Calculated properties

We ran DFT (PBEsol) on Mg2ZrPb (P4/mmm) and found that its density of states within about 0.4 eV of the Fermi level is 0.495 states/eV per atom.